Calculated properties

AgCr2S4 [Fd-3m, No. 227] by r²SCAN → net magnetic moment μ 0.73 μB per atom